Formula & Space group & Method & Energy of formation [eV/atom] \\
\hline
TaVCoPt & Pmmm & r²SCAN & -0.38 \\
La3Ru4Ga4 & I-43m & r²SCAN & -0.53 \\
LaNi₁₂B₆ & Cmc2₁ & r²SCAN & -0.41 \\
Y2MgRu & Pnma & r²SCAN & -0.21 \\
Cs₂PuI₅Cl & Cm & r2SCAN+U & -1.61 \\
MnNiRhGa & F-43m & r²SCAN & -0.53 \\
Mg₂SiS₄ & I4̄2m & r²SCAN & -1.27 \\
Mn₂Co₄Sn₂C & I4/mmm & r²SCAN & -0.02 \\
CePrGeBr₂ & P3m1 & r2SCAN+rVV10 & -1.65 \\
AgC3N2H6S & P-1 & r2SCAN+rVV10 & -0.08 \\
HfTi₂ & P6̄2m & r²SCAN & 0.04 \\
RbBiSiTe₄ & P2₁/m & r2SCAN+rVV10 & -0.44 \\
NiPdCu₃ & P1̄ & r²SCAN & -0.01 \\
Mg₇FeSi₄O₁₆ & P1̄ & r2SCAN+U & -3.04 \\
LiUI₄ & C2/m & r2SCAN+rVV10 & -1.24 \\
Ca₂Ni₃RhSb₄ & P4̄m2 & r²SCAN & -0.58 \\
NiIn₂Te₄ & P1 & r2SCAN+rVV10 & -0.29 \\
Pd₉Zn₂In & P4/mmm & r²SCAN & -0.36 \\
Rb3MnSc3S8 & R-3m & r2SCAN+rVV10 & -1.75 \\
Lu3Mg2VS8 & R-3m & r²SCAN & -1.92 \\
CaPtSn2 & Cmcm & r²SCAN & -0.77 \\
ZnCrO(AsO₄) & Pnma & r2SCAN+U & -1.78 \\
Nb₂V₄Au₃C₃ & C2/c & r²SCAN & -0.45 \\
Ca2Au3InGe4 & P-4m2 & r²SCAN & -0.43 \\
BaPb3Ti4O12 & Pmm2 & r²SCAN & -2.76 \\
La₂Mn₃Ge₅ & Ibam & r²SCAN & -0.52 \\
C6H4N6O8Pb3 & C2/c & r2SCAN+rVV10 & -0.84 \\
Tl₂MnSnTe₄ & I4̄2m & r2SCAN+rVV10 & -0.39 \\
TiNb₁₄Cr & Cmmm & r²SCAN & 0.04 \\
La₂RhCuGe₂ & P6̄m2 & r²SCAN & -0.83 \\
SrGa2P2 & P21/c & r²SCAN & -0.77 \\
CaAgScS₃ & Cmcm & r²SCAN & -1.65 \\